Computed values

formula; functional; barrier height from the separately adsorbed reactants [eV]
the reaction HI* + O* → OH* + I* on Ni/Si-terminated NiSi(111); RPBE//rev-vdW-DF2; 0.16